First-principles data

compound  system  theory  remark  quadrupole coupling C_Q of ¹⁷O [MHz]  field-gradient asymmetry η
amorphous InGaZnO4 (cooled at 3 K/ps)  O atom (bonded to 2 In, 1 Ga and 1 Zn; 3.11 Å from the defect) at interstitial H (charge -1; as H on metal; nearest metals Zn at 1.8 Å, In at 1.9 Å, Zn at 2.5 Å, In at 3.4 Å and Zn at 3.5 Å)  r2SCAN meta-GGA  such values missed their lab check; a learned potential made the glass; usually not the lowest form at this charge; includes a lasting rearrangement of the glass  -1.10  0.81